Simulation summary

Within r2SCAN, the Σ9 (552)/(-1-12)[1-10] asymmetric tilt grain boundary in bcc W is found to have a radius of the largest sphere that contains no nucleus of 2.17 Å. A Ga atom (with a share of the trapped electrons; neighbours O at 1.88, 1.89 and 2.04 Å; nearest metal Zn at 2.87 Å; 1.6 Å from the defect) at an O vacancy (charge 0; the missing O was bonded to 1 In, 2 Ga and 1 Zn; nearest metals Ga at 1.6 Å, In at 2.1 Å, Ga at 2.2 Å, Zn at 2.5 Å and Ga at 2.9 Å) in amorphous InGaZnO4 of low density (4.75 g/cm³) was studied in r2SCAN (remark: a learned potential made the glass), where its s-electron gain inside the atomic sphere vs. the same atom with no defect equals 0.15. t-phase Hf0.5Zr0.5O2 (P42/nmc) with 3.12% Sr (cation-site basis) and 1.56% compensating O vacancies (O-site basis) (clamped to the polar phase's (001) plane at -1% biaxial strain, in its own lowest orientation, one quasi-random Zr16Hf15SrO63 cell) was studied in r²SCAN+rVV10 (remark: not checked against measurements), where its orientationally averaged ε∞ equals 4.88. Within r²SCAN+rVV10, the etch step (*O)SiF3 + HBr(g) → *OH + SiBrF3(g) (HBr breaking the last Si-O back bond; once the site has reacted with 1 HF) on hydroxylated α-quartz SiO2(0001) (9.7 geminal silanols/nm²) (1.44 nm² cell) (remark: not checked against measurements) is found to have a reactant adsorption energy (negative if bound) of -0.26 eV, a reaction energy from separated reactants to separated products of 0.43 eV, an E(adsorbed products) − E(separated reactants) of -0.07 eV and a desorption energy E_des of the volatile product of 0.50 eV.